anatase TiO$_{2}$ [I4$_{1}$/amd], Sr dopant on a Ti site, substitution level 1/10 | PBEsol (remark: doubtful: the cell's symmetry or starting geometry may have kept it from a lower structure) | a 3.671 Å | c lattice constant 10.90 Å | average distance from the dopant site to its 6 nearest neighbors 2.451 Å | relative variation of the volume per atom 7.915 %
FeCoAl$_{12}$ [Amm2], neutral Co-on-Al antisite defect (next to 10 Al and 1 Fe), 28-site supercell | PBEsol | DOS within ~0.4 eV of E$_{F}$ 0.365 states/eV per atom
delafossite YCuO$_{2}$(10-10) slab [R-3m], 5.1 Å slab | r2SCAN (remark: doubtful: it includes the strain energy of another functional's geometry) | specific surface energy 1.98 J m⁻²
Ta$_{2}$Nb$_{2}$As$_{5}$P$_{3}$ [Cm], neutral native As interstitial, 36-atom host supercell, chemical potentials taken from the elemental phases | r2SCAN (remark: doubtful: a label or description may not fit the structure that was computed) | ΔE$_{f}$ 4.43 eV
RbZnInAs$_{2}$ [C2/m] | r2SCAN | cell volume per atom 29.2 Å^3/atom
SrCaAu$_{2}$Sn$_{2}$(11-20) slab [P-3m1], 4.8 Å slab | r2SCAN (remark: doubtful: it includes the strain energy of another functional's geometry) | specific surface energy 0.79 J m⁻²
VSb$_{3}$Se$_{8}$ [R-3m], sheet, 2 ML | rVV10 | maximum local spin moment 1.094 μ_B
CsRb$_{4}$Br$_{5}$ [I4/mmm] | r2SCAN+SOC | electron effective mass m* 0.39 m₀